DFT results

crystal; space group; method; lowest zone-center optical phonon frequency (negative if imaginary) [cm^-1]
Hf2Ga5; P4/mbm, #127; GGA-PBEsol; 53.88